{"compound": "clean TiN (100) facet", "system": "reaction MoO2Cl2 → MoO2Cl* + Cl* at a full inhibitor layer of octylphosphonic acid (bound by OctPO3H2 → PC8H18O3* + ½ H2; 5.0 per nm²), less one molecule per cell,, cell footprint 1.78 nm²", "method": "rev-vdW-DF2//r²SCAN+rVV10", "remark": "not checked against measurements; its electronic state is in doubt", "reaction energy (from the separated reactants to the adsorbed products) [eV]": 0.45}
{"compound": "a-HfO2 surface covered with fluorine at 6.7 atoms/nm²", "system": "reaction HfCl4 → HfCl3* + Cl* at a full inhibitor layer of aniline (bound by aniline → aniline*; 3.3 per nm²), cell footprint 1.19 nm²", "method": "rev-vdW-DF2//r²SCAN+rVV10", "remark": "not checked against measurements; from a constrained structure, not a true saddle; one patch of a glass that a learned potential made; the slab has a lower form; the true top may be higher", "activation barrier (from the adsorbed state) [eV]": 0.51}